Computed values

compound; space group; theory; remark; result
Ta2Pd; Fmmm, No. 69; DFT-HSE06; -; "isotropic aggregate V_S 1.939 km s⁻¹; Debye temperature derived from elastic moduli 254.6 K"
NaAg2AlF6; R-3, No. 148; DFT-r2SCAN; doubtful; harmonic average of the effective mass of holes over crystal directions 5.353 m0
Ba2Sc2O5; C2/m, No. 12; DFT-r2SCAN; -; "isotropic aggregate V_S 3.019 km s⁻¹; Debye temperature derived from elastic moduli 393.0 K"
In2GaAsBi2; Cm, No. 8; DFT-r2SCAN; -; formation energy from the elements 0.04 eV/atom